Calculations on NiV (P2_1/m, No. 11) with DFT (r2SCAN) yield a heat of formation of -0.16 eV atom⁻¹.